(110)-oriented quaternary Heusler TiFeCoSn surface, thickness t = 4.2 Å by SOGGA (remark: doubtful) -> total magnetic moment per atom 0.35 μB/atom